When an O atom (bonded to 1 In, 1 Ga and 1 Zn; 2.44 Å from the defect) at an O vacancy holding one H (charge -1; as H on metal; the missing O was bonded to 1 In and 2 Ga; nearest metals Ga at 1.6 Å, In at 2.3 Å, Ga at 2.6 Å, Zn at 3.5 Å and Ga at 3.5 Å) in low-density amorphous structure of InGaZnO4 at 5.53 grams per cubic centimetre is calculated with r²SCAN (remark: such values missed their lab check; a learned potential made the glass; metals trap two of the electrons, and in HSE06 such forms are almost never as stable as charge +1; includes a lasting rearrangement of the glass), the oxygen-17 quadrupolar coupling C_Q is 5.18 MHz and the quadrupolar asymmetry parameter η_Q is 0.74.
We ran r²SCAN on HSE06 geometries on the point defect As(Si) in alpha-quartz SiO2 (charge 0, spin 1/2, about C2 symmetry, nucleus: As with 4 O at 1.74 to 1.82 Å, part of the defect and with the most spin) (remark: this charge is never the stable one) and found that its ⁷⁵As NQCC is -72.8 MHz and its local spin population from Voronoi analysis is 0.391 electrons.